Calculated properties

| formula | system | functional | remark | initial-state O 1s binding-energy shift (relative to its element's mean in the defect-free film) [eV] | initial-state O 1s binding-energy shift (relative to the same atom without the defect) [eV] |
|---|---|---|---|---|---|
| amorphous InGaZnO4 | O atom (bonded to 1 In and 2 Ga; to 1 In, 2 Ga and 1 Zn without the defect; 2.53 Å from the defect) at an O vacancy holding one H (charge +1; as H on metal; the missing O was bonded to 1 In, 1 Ga and 1 Zn; nearest metals Zn at 1.9 Å, Ga at 2.0 Å, In at 2.2 Å, Ga at 2.6 Å and Ga at 2.9 Å) | DFT-r2SCAN | not checked against measurements; a learned potential made the glass; without the cell's charged background, about 0.2 eV higher per unit of positive charge; with the core hole its sign may differ | -0.01 | 0.17 |